DFT results

| compound | case | method | remark | result |
|---|---|---|---|---|
| hydroxylated α-Al2O3(0001) surface bearing 15.3 bridging OH per nm² | reaction O-H* + (O)2Zr(NEtMe)2* → (O)3Zr(NEtMe)* + HNEtMe (later ligand exchange; following O-H* + Zr(NEtMe)4 → O-Zr(NEtMe)3* + HNEtMe and then O-H* + O-Zr(NEtMe)3* → (O)2Zr(NEtMe)2* + HNEtMe; the grafted Zr is bonded to two O and one OH of the surface), simulation box cross-sectional area: 1.37 nm2 | r2SCAN+rVV10 | charges from the smooth valence density | atoms-in-molecules (Bader) charge on the reacting oxygen in the activated complex -1.50 e; atoms-in-molecules (Bader) charge on the reacting hydrogen in the activated complex 0.58 e; atoms-in-molecules (Bader) charge on the reacting zirconium in the activated complex 2.53 e; atoms-in-molecules (Bader) charge on the reacting nitrogen in the activated complex -1.30 e |
| clean (-111) face of m-ZrO2 | reaction Sn(NMe2)4 → Sn(NMe2)3* + NMe2* (dissociative adsorption), simulation box cross-sectional area: 1.33 nm2 | r2SCAN+rVV10 | charges from the smooth valence density | atoms-in-molecules (Bader) charge on the reacting oxygen in the activated complex -1.35 e; atoms-in-molecules (Bader) charge on the reacting zirconium in the activated complex 2.66 e; atoms-in-molecules (Bader) charge on the reacting tin in the activated complex 2.16 e; atoms-in-molecules (Bader) charge on the reacting nitrogen in the activated complex -1.25 e |
| hydroxylated hexagonal La2O3(0001), with 10.0 OH per nm² | reaction O-H* + AlEt3 → O-AlEt2* + C2H6 (first ligand exchange), 1.20 nm² cell | r2SCAN+rVV10 | - | net charge of the reacting O atom from Bader analysis of the transition state -1.46 e; net charge of the reacting H atom from Bader analysis of the transition state 0.53 e; net charge of the reacting Al atom from Bader analysis of the transition state 2.46 e; net charge of the reacting C atom from Bader analysis of the transition state -0.47 e |